First-principles data

formula, space group, system, theory, remark, result, measured
monoclinic Cu₂HfSSe₂, C2/m, -, PET-MAD-S 1.6+D3(BJ) (machine-learned potential), -, lowest optical phonon at the zone centre (negative if imaginary) 45.56 cm⁻¹, -
ZrTiMo2C4, C2/m, -, DFT (PBEsol), -, density of states within about 0.2 eV of the Fermi level 0.334 states/eV per atom; shear modulus (Hill average) 196.8 GPa; Young's modulus (Hill average) 483.9 GPa; Poisson's ratio (Hill average) 0.230; longitudinal speed of sound in a polycrystal 8.710 km/s; transverse speed of sound in a polycrystal 5.161 km/s, -
orthorhombic SrAu₂AgGe, Imm2, -, DFT (r2SCAN), -, density of states within about 0.2 eV of the Fermi level 0.408 states/eV per atom, -
orthorhombic Al₅P₂Sb₃, Imm2, "(100) face, 4.2 Å slab", hybrid DFT (HSE06), -, theoretical smallest direct gap 2.368 eV, -
hexagonal MgO, P6₃mc, "(112̄0) face, 4.9 Å slab", SCAN, -, electron affinity 2.37 eV, MgO (Fm-3m): electron affinity 0.85 eV
rhombohedral Ba₂AuN, R3̄m, "(112̄0) face, 18.0 Å slab", WC, -, electron affinity 1.63 eV, -
hexagonal TaMoSi, P6̄2m, "(101̄0) face, 11.9 Å slab", hybrid DFT (HSE06), -, work function 4.44 eV, -
NbRh, P4/mmm, "(101) surface, 11.4 Å film", PBEsol+DMFT, -, theoretical band gap 0.00 eV, "bulk NbRh (L1_0, P4/mmm): band gap 0 eV (a metal, no gap)"
rhombohedral RuIr₂Co₂, R3̄m, -, BEEF-vdW, -, density of states within about 0.2 eV of the Fermi level 1.279 states/eV per atom; spin polarisation near the Fermi level -21.08 %; largest spin moment on one atom 1.484 μB, -
triclinic W₃MoS₅Te₃, P1, "substitutional Sb impurity at the S site (site 4 of 5), substitution level 1/10", rVV10, doubtful: it relaxed to a cell whose proportions differ from the given one's by over 8%, substitution energy 2.36 eV, -
monoclinic Y₆CSe₃S₂, C2/m, "(010) face, 11.6 Å slab", DFT (LDA), doubtful: it includes the strain energy of another functional's geometry, surface energy 1.15 J/m², -
monoclinic Sr₂Te₃Se₃, Cm, -, DFT (PBEsol), -, Poisson's ratio (Hill average) 0.244; longitudinal speed of sound in a polycrystal 3.463 km/s; transverse speed of sound in a polycrystal 2.016 km/s; elastic Debye temperature 220.6 K, -
Sc2Pt2Ga3Al, Cm, "(010) surface, 10.5 Å film", optB88-vdW, doubtful: it includes the strain energy of another functional's geometry, surface energy 1.63 J/m², -
monoclinic ScIn₂GaN₄, Cm, "substitutional Zr impurity at the Sc site, substitution level 1/4", DFT (LDA), doubtful: it includes the strain energy of another functional's geometry, substitution energy 1.32 eV, -
triclinic CaAl₃Ge, P1, "neutral Al on the Ge site, simulation box of 25 atoms", MS-B86bl, -, density of states within about 0.4 eV of the Fermi level 0.387 states/eV per atom, -
orthorhombic MgNi₂H₃, Cmce, -, PET-OMat-S (machine-learned potential), -, lowest optical phonon at the zone centre (negative if imaginary) 75.05 cm⁻¹, -
Ga2SeS, R3m, "sheet, 1 layer", HSE06@PBE, doubtful, ionization potential 6.37 eV, -
scheelite-type LiBiF₄, -, "substitutional O impurity at the F site, substitution level 1/16", DD-r²SCANH, doubtful, theoretical widest gap near the Fermi level 3.925 eV, -
hexagonal SrPdAu₄, P6̄m2, "neutral Au vacancy (6-fold site), pure-element reservoirs, 36-atom supercell", PET-OMat-S (machine-learned potential), -, formation energy 0.67 eV, -
Ga3Al2P2As3, Cm, "Si substituting for Al (site 2 of 2), 1 in 6", hybrid DFT (HSE06), -, theoretical widest gap near the Fermi level 2.009 eV; theoretical gap between filled and empty levels 0.000 eV, -
hexagonal Y₃PtIn₃Sn₂, P6̄2m, "(101̄0) face, 6.5 Å slab", r²SCAN+D3(BJ)-ATM, -, theoretical band gap 0.00 eV, -
half-Heusler TiPtGe, F4̄3m, "substitutional Cr impurity at the Ti site, 25% Cr substitution", hybrid DFT (HSE06), -, net spin moment of the cell 2 μB; largest spin moment on one atom 3.261 μB, -
tetragonal Sc₂RuCo, P4/mmm, "(110) face, 4.4 Å slab", hybrid DFT (HSE06), -, density of states within about 0.2 eV of the Fermi level 0.436 states/eV per atom; spin polarisation near the Fermi level -1.52 %, -
Sr2AlNbO6, Fm-3m, "As substituting for O, 1 in 24", GAM, -, net spin moment of the cell 1.001 μB; largest spin moment on one atom 0.326 μB, -